First-principles data

Q: What does PBEsol+SOC give for monoclinic GdYO4 (Cm)?
A: The magnetic moment is 1.16 μB per atom.

Q: What does MACE-MPA-0 (machine-learned potential) give for PtIrNi2Al4 (Amm2)?
A: The shear modulus (Hill average) is 56.34 GPa, the Young's modulus (Hill average) is 154.0 GPa, the Poisson's ratio (Hill average) is 0.366, the longitudinal speed of sound in a polycrystal is 5.261 km/s, the transverse speed of sound in a polycrystal is 2.415 km/s and the elastic Debye temperature is 343.1 K.

Task: estimate the DFT-PBEsol result for monoclinic AgRbK2Cl4 (P2/m).
Answer: electron effective mass 0.45 electron masses

Q: What does DFT-r2SCAN give for tetragonal ZnGaAlS4 (I-4) (+2.4% equibiaxial strain in (001))?
A: The lattice constant a is 5.430 Å, the lattice constant c is 10.13 Å, the density is 3.228 g/cm³, the mean distance to the nearest neighbour is 2.286 Å, the shortest distance from Zn to its first shell of neighbours is 2.361 Å and the longest distance from Zn to its first shell of neighbours is 2.361 Å.

Q: What does vdW-DF3-opt2 give for Ag2SnPbTe4 (Fmm2)?
A: The calculated smallest direct gap is 0.894 eV.

Q: What does PBEsol+DMFT give for rhombohedral PdZrF6 (R-3) (4.5 GPa)?
A: The largest lasting moment of a d shell in the paramagnet is 1.839 μB and the largest instantaneous moment of a d shell is 1.880 μB.

Task: estimate the vdW-DF3-opt1 result for orthorhombic Cu3AgO4 (Cmmm).
Answer: density of states within about 0.4 eV of the Fermi level 0.553 states/eV per atom

Task: estimate the GFN1-xTB (tight binding) result for monoclinic zirconium trisulfide (ZrS3) (P21/m) (+6.75% shear, axes [001] and [010]) (remark: doubtful: it relaxed to a cell whose proportions differ from the given one's by over 8%).
Answer: calculated smallest direct gap 1.142 eV
In the lab, unstrained ZrS3 (ZrSe3 type, P21/m) shows a smallest direct gap of 2.57 eV (single crystal, E perpendicular to b, optical absorption).

Task: estimate the PET-OMat-S (machine-learned potential) result for orthorhombic K2ZnSe2 (Ibam) (lattice parameters set to K2MnSe2 values).
Answer: bulk modulus 18 GPa

Q: What does HLE16 give for tetragonal Mn2GeSe4 (I-42m) (-2.4% uniaxial strain parallel to [001]) (remark: doubtful)?
A: The hole mass (harmonic mean over directions) is 3.721 m_e.

Q: What does DFT-r2SCAN give for trigonal LaScCu2Ni2 (P-3m1)?
A: The lattice constant a is 4.152 Å, the lattice constant c is 6.991 Å, the density is 6.816 g/cm³ and the mean distance to the nearest neighbour is 2.591 Å.

Task: estimate the optB88-vdW result for trigonal Ga5AlP4Sb2 (P3m1).
Answer: formation energy -0.30 eV per atom